Computed values

1. Li₂RbSbBr₆ [No. 148]: PBEsol static permittivity 9.6
2. LuNaO₂ [No. 194]: r2SCAN+D3(BJ)-ATM static permittivity 13.4
3. Co₂NbTaSi₂ [No. 115], +1.5% isotropic strain within the (001) plane: r²SCAN static permittivity 30.3
4. NaKO [No. 129]: r²SCAN static permittivity 11.6
5. CsLiI2 [P4/nmm], +1.5% uniaxial strain along [001]: r²SCAN static permittivity 8.1
6. AcKSe2 [R-3m], on the lattice of AcTlSe2: r²SCAN static permittivity 10.9
7. Ba₄Si₂SeS₇ [No. 1]: r²SCAN static permittivity 13.4
8. SnSc₂CaO₆ [No. 146]: PBEsol static permittivity 15.7
9. tetragonal potassium azide: SG4 static permittivity 6.2 [measured: static permittivity 6.9]
10. CaCsP [No. 129], -0.5% isotropic strain within the (001) plane: r2SCAN+D4 static permittivity 11.2
11. KInCl3 [R3], -1% biaxial strain in the (0001) plane: PBEsol static permittivity 9.7
12. MgCdZn3S5 [R3m]: PBEsol static permittivity 8.8
13. IrPbKH₆ [No. 156]: PBEsol static permittivity 22.1
14. M'-yttrium tantalate, -1.5% isotropic strain within the (010) plane: r²SCAN static permittivity 15.2
15. AlGaMgSeS₂Te [No. 1], +1.6% isotropic strain within the (001) plane: r²SCAN static permittivity 8.4
16. ZnCdMg₂Te₄ [No. 115]: PBEsol static permittivity 9.7